DFT results

orthorhombic SiSe2 in Ibam, Ir substituting for Si, 1 in 12
functional: rVV10
substitution energy: 2.1 eV

tetragonal CdZnGe2As4 in I-4, substitutional gallium on the germanium site (Ga_{Ge}) (site 2 of 2), 1 of 8 replaced
functional: PBEsol
substitution energy: -0.2 eV

monoclinic TaMo7N8 in Cm, substitutional carbon on the nitrogen site (C_{N}) (site 5 of 6), 1 of 16 replaced
functional: HSE06
remark: doubtful: the cell isn't fully relaxed
substitution energy: 1.0 eV

ZrNi2In5 in C2/m, Co substituting for Ni, 1 in 8
functional: PET-OMat-S (machine-learned potential)
substitution energy: 0.5 eV

YScN2 in Pmm2, Si substituting for N (site 6 of 8), 1 in 16
functional: HSE06
substitution energy: 7.3 eV

rhombohedral Y3Zr3TaN8 in R-3m, substitutional niobium on the zirconium site (Nb_{Zr}), 1 of 12 replaced
functional: r2SCAN
remark: doubtful
substitution energy: 1.5 eV

monoclinic Mg3SSe2 in Cc, substitutional tellurium on the sulfur site (Te_{S}), 1 of 6 replaced
functional: PBEsol
substitution energy: 1.4 eV

TaWGe in P31m, Hf substituting for Ta, 1 in 9
functional: MACE-MPA-0 (machine-learned potential)
substitution energy: -0.9 eV

CuInS2 in R3m, Cl substituting for S (next to 1 Cu and 3 In), 1 in 14
functional: LDA
remark: doubtful: it includes the strain energy of another functional's geometry
substitution energy: 1.0 eV

chalcopyrite cadmium tin phosphide in I-42d, substitutional silver on the tin site (Ag_{Sn}), 1 of 8 replaced
functional: r2SCAN
remark: doubtful
substitution energy: 2.7 eV

Heusler MnCo2Sn, substitutional zinc on the manganese site (Zn_{Mn}), 1 of 8 replaced
functional: PBEsol
substitution energy: 0.3 eV

C15 NbCo2 in Fd-3m, Bi substituting for Co, 1 in 16
functional: r2SCAN-L
remark: doubtful: it includes the strain energy of another functional's geometry
substitution energy: 2.1 eV

rhombohedral AlB3P4 in R3m, substitutional nitrogen on the phosphorus site (N_{P}) (site 3 of 4), 1 of 16 replaced
functional: mBEEF
remark: doubtful: it includes the strain energy of another functional's geometry
substitution energy: -2.5 eV

chalcopyrite magnesium germanium phosphide, substitutional palladium on the magnesium site (Pd_{Mg}), 1 of 8 replaced
functional: PET-OMAD-S (machine-learned potential)
substitution energy: 1.0 eV

tetragonal Pd2AgSe4 in I4_1/amd, substitutional indium on the silver site (In_{Ag}), 1 of 4 replaced
functional: PBEsol
substitution energy: -0.5 eV

kesterite Cu2ZnSnSe4 in I-4, Zr substituting for Sn, 1 in 5
functional: r2SCAN+D3(BJ)-ATM
substitution energy: -2.3 eV

1T-niobium disulphide, substitutional platinum on the niobium site (Pt_{Nb}), 1 of 9 replaced
functional: r2SCAN
remark: doubtful: it includes the strain energy of another functional's geometry
substitution energy: 2.9 eV

monoclinic In4Ga4Se7Te in Pm, substitutional lead on the indium site (Pb_{In}) (site 1 of 4), 1 of 8 replaced
functional: r2SCAN+D3(BJ)
substitution energy: 1.5 eV

cubic LiNi2Si in Fm-3m, substitutional antimony on the silicon site (Sb_{Si}), 1 of 8 replaced
functional: MS-PBEl
remark: doubtful: it includes the strain energy of another functional's geometry
substitution energy: 0.9 eV

cubic perovskite strontium metasilicate, substitutional platinum on the silicon site (Pt_{Si}), 1 of 8 replaced
functional: LDA
remark: doubtful: it includes the strain energy of another functional's geometry
substitution energy: 7.9 eV

PbFCl-type CaHCl in P4/nmm, O substituting for Cl, 1 in 16
functional: HSE06
substitution energy: 2.1 eV

monoclinic SrAlNbO5 in C2/c, substitutional tantalum on the niobium site (Ta_{Nb}), 1 of 4 replaced
functional: WC
remark: doubtful: it includes the strain energy of another functional's geometry
substitution energy: -0.7 eV

monoclinic copper (Cu) in C2/m, platinum substitutional (Pt_{Cu}) (site 1 of 2), 1 of 27 replaced
functional: MACE-MPA-0 (machine-learned potential)
substitution energy: -0.5 eV

orthorhombic Ta5B2Si in Fmmm, substitutional germanium on the silicon site (Ge_{Si}), 1 of 4 replaced
functional: MS1
remark: doubtful: it includes the strain energy of another functional's geometry
substitution energy: 0.2 eV

monoclinic MgZn3SSe3 in Cm, substitutional copper on the magnesium site (Cu_{Mg}), 1 of 4 replaced
functional: r2SCAN+rVV10
substitution energy: 3.2 eV

orthorhombic Ga7AlP6As2 in Cmm2, substitutional tellurium on the arsenic site (Te_{As}), 1 of 4 replaced
functional: r2SCAN+rVV10
substitution energy: 1.5 eV

cubic HfPdAgIn in F-43m, substitutional zinc on the indium site (Zn_{In}), 1 of 8 replaced
functional: r2SCAN
remark: doubtful
substitution energy: 0.3 eV

tetragonal YScSe2 in P4/mmm, substitutional chlorine on the selenium site (Cl_{Se}) (next to 2 Sc and 4 Y), 1 of 16 replaced
functional: LDA
remark: doubtful: it includes the strain energy of another functional's geometry
substitution energy: 0.8 eV

orthorhombic Ga6PSb5 in Pmm2, substitutional cadmium on the gallium site (Cd_{Ga}) (site 3 of 4), 1 of 24 replaced
functional: r2SCAN
remark: doubtful
substitution energy: 0.7 eV

tetragonal MgCo2P2 in I4/mmm, substitutional palladium on the cobalt site (Pd_{Co}), 1 of 10 replaced
functional: LDA
remark: doubtful: it includes the strain energy of another functional's geometry
substitution energy: 1.0 eV

hexagonal RbK2Bi in P-6m2, substitutional sodium on the potassium site (Na_{K}) (next to 3 Bi and 6 K), 1 of 12 replaced
functional: r2SCAN+D3(BJ)
substitution energy: 0.0 eV

MgPtCuIn in F-43m, Co substituting for Cu, 1 in 8
functional: r2SCAN+rVV10
substitution energy: 0.3 eV